Calculated properties

the reaction HCOOH* → HCO* + OH* on Ru(0001) precovered with 3.1 Me-amd per nm² (1.59 nm² cell, Me-amd: N,N'-dimethylacetamidinate) was studied in optB88-vdW//rev-vdW-DF2 (remark: the same calculation in rev-vdW-DF2 missed its lab check on clean surfaces' barriers; any barrier to entering the layer is left out), where its energy of the transition state relative to the gas-phase reactant equals -0.04 eV.
Within r2SCAN+rVV10//rev-vdW-DF2, acac dissociation from adsorbed Ir(acac)(CO)2 into Ir(CO)2* + acac* on O-precovered Ir(211) (7.7 O/nm²) (1.82 nm² cell, acac: acetylacetonate) (remark: the same calculation in rev-vdW-DF2 missed its lab check on clean surfaces' barriers) is found to have an energy of the transition state relative to the gas-phase reactant of -1.41 eV and an energy of the transition state less that on the clean surface, both relative to the gas of 3.59 eV.
Within rev-vdW-DF2, Rh(CH2CHCH2)3* → Rh(CH2CHCH2)2(CH2CHCH)* + H* on Rh(111) precovered with 10.2 O/nm² (in-plane cell area 1.57 nm²) (remark: this method missed its lab check on clean surfaces' barriers; any barrier to entering the layer is left out) is found to have an energy of the transition state relative to the gas-phase reactant of -0.70 eV.
the reaction Mo(PhEt)2* → Mo(cyclo[C(CHCH3)CHCHCHCHCH])(PhEt)* + H* on Mo(110) precovered with 9.1 CO per nm² (1.75 nm² cell, PhEt: ethylbenzene) was studied in RPBE//rev-vdW-DF2 (remark: any barrier to entering the layer is left out), where its energy of the transition state relative to the gas-phase reactant equals 2.53 eV.